{"compound": "ZrPd6Au2", "space_group": "P42/mnm", "method": "r²SCAN", "plasma frequency [eV]": 4.39, "rms Fermi velocity [×10⁵ m/s]": 5.73, "resistivity times mean free path [×10⁻¹⁶ Ω m²]": 15.7, "lowest plasma frequency [eV]": 3.43, "highest plasma frequency [eV]": 4.80, "resistivity times mean free path along best axis [×10⁻¹⁶ Ω m²]": 13.7}